Crystal  Space group  Method  Calculated E_g [eV]
tetragonal NaNi2P2  I4/mmm  r²SCAN+rVV10  0.00
cubic TiVRu2  Fm-3m  PBEsol  0.00
Ca5LaC2  P4/nmm  r2SCAN  0.00
tetragonal Na4MoFe2As4  I-42m  r²SCAN+rVV10  0.37